Calculated properties

* Ti-Au compound TiAu₃ [I4/mmm, tetragonal]: DFT (PBEsol) magnetic moment 0.07 μ_B/atom
* Mo₃S₄SeTe [Cm, monoclinic], two-dimensional crystal, 3L: DFT (PBEsol) (remark: doubtful) ionisation energy 4.36 eV
* ordered CsPbBr₀.₂₅Cl₂.₇₅ [Pm, monoclinic]: DFT-LDA conduction-band effective mass 0.75 m_0
* FeB-type TiSi, (010) surface plane, 9.1 Å thin film: DFT (PBE) (remark: doubtful: it includes the strain energy of another functional's geometry) surface formation energy 1.93 J/m2
* InAl3O6 [R3], Sn substituting for Al (site 3 of 3), 1 in 12: DFT (PBEsol) a 5.039 Å, cell length c 13.44 Å, mean distance between the dopant and its 6 nearest neighbours 2.077 Å, relative variation of the volume per atom 3.931 %
* beta-Si3N4 [P63/m], S substituting for N (site 1 of 2), 1 in 24: SevenNet-l3i5 (machine-learned potential) energy of substitution 3.05 eV
* ordered Sc₀.₈Al₀.₂N [C2/m, monoclinic], neutral N self-interstitial, 30 atoms per supercell, pure elements as reference: MACE-MPA-0 (machine-learned potential) energy of formation 3.06 eV
* ordered Hf₀.₂Zr₀.₈N [R3̄m, rhombohedral]: PET-OMat-S (machine-learned potential) bulk modulus B0 239 GPa
* Cu3Ti-type Cu₃Sn, (100) surface plane, 4.3 Å thin film: DFT-LDA near-Fermi-level density of states (DOS, window half-width ≈ 0.2 eV) 0.524 states/eV per atom
* Na-Bi compound NaBi, slab cut parallel to the (110) plane, film thickness ~12 Å, {100}-oriented with respect to the parent cubic axes, Cd in place of the outermost Na: SCAN (remark: doubtful) near-Fermi-level density of states (DOS, window half-width ≈ 0.2 eV) 0.311 states/eV per atom
* α-cristobalite SiO₂, Ga on the Si site, 1 out of 8: DFT (r2SCAN) (remark: doubtful: it includes the strain energy of another functional's geometry) energy of substitution 6.20 eV
* Nowotny–Juza LiZnAs: DFT (PBE) calculated Eg 0.54 eV; vs lab value: band gap = 1.5 eV (direct)
* ZrMo₂O₈ (zirconium molybdenum oxide) [P3̄m1, trigonal], two-dimensional crystal, 2L: r2SCAN+rVV10 ionisation energy 9.21 eV
* SrPd₂Ge₂ (strontium palladium germanide) [I4/mmm, tetragonal], (100) surface plane, 8.7 Å thin film: DFT (r2SCAN) near-Fermi-level density of states (DOS, window half-width ≈ 0.2 eV) 0.541 states/eV per atom
* 2H-MoTe₂ [P6₃/mmc, hexagonal], two-dimensional crystal, 1-layer slab: rev-vdW-DF2 calculated Eg 1.12 eV; vs lab value: MoTe2 (P63/mmc): optical gap = 1.1 eV (monolayer, direct)
* BiSb₃Se₂Te₂S₂ [Cm, monoclinic]: PET-OMAD-S+D3(BJ) (machine-learned potential) G_VRH 20.36 GPa, E_Hill 52.55 GPa, maximum phonon frequency at Γ (simulation cell) 227.2 cm^-1, formation energy referenced to the Cm phases of BiSb₃Se₂Te₄ and BiSb₃Se₂S₄ 36.75 meV atom⁻¹, ν_VRH 0.290